PBE0-D3(BJ) run on gaseous As(OSiMe3)3 finished: shortest As-O bond length (center to ligand) = 1.750 Å, longest As–O coordination distance at the As center = 1.775 Å, partial charge on the central As from IAO population analysis = 1.28 e, Bader partial charge on the As centre = 1.86 e